At the scalar-relativistic r²SCAN level, a pair of neutral Ni and Ru atoms in vacuum (μ < 0 if Ru is δ−, lowest-energy electronic solution found) shows a dipole moment (1.3 Å apart) of 1.85 D, a dipole moment (1.4 Å apart) of 1.78 D, a dipole moment (1.5 Å apart) of 1.55 D, a dipole moment (1.6 Å apart) of 0.76 D, a dipole moment (1.8 Å apart) of 0.63 D and a dipole moment (2 Å apart) of 0.52 D. At the ωB97X-D3(BJ) level, the gas-phase oxidative addition Ru(cod)(CO)2 + H2 → RuH2(cod)(CO)2 (cod: 1,5-cyclooctadiene) shows a Hirshfeld charge on the Ru in the first reactant of 0.24 e, a H-H distance (reacting bond in the second reactant) of 0.76 Å and a H-H Mayer bond order (reacting bond in the second reactant) of 1.00. According to transition-state theory on r²SCAN+rVV10, the reaction O-H* + MoCl5 → O-MoCl4* + HCl at a full inhibitor layer of butyltrihydroxysilane (bound by Si(nBu)(OH)3 + H* → SiC4H11O2* + H2O; 2.8 per nm²) on amorphous SiO₂ with 4.1×10¹⁴ OH/cm² (1.45 nm² surface unit cell, gas-phase pressure of 10 Pa) (remark: not checked against measurements; one patch of a glass that a learned potential made; the slab has a lower form; with estimated vibrations) has a log10 of the net rate per site in s⁻¹, ignoring competing reactions (250 °C) of -6.4, a log10 of the net rate per site in s⁻¹, ignoring competing reactions (400 °C) of -5.1 and a log10 of the net rate per site in s⁻¹, ignoring competing reactions (550 °C) of -4.3. According to optB88-vdW//rev-vdW-DF2, Ta(NH)I* → Ta(NH)* + I* on the N-terminated ε-TaN(10-11) surface (remark: this method puts whole depositions too far uphill) has a reaction energy (each species adsorbed separately) of 0.04 eV.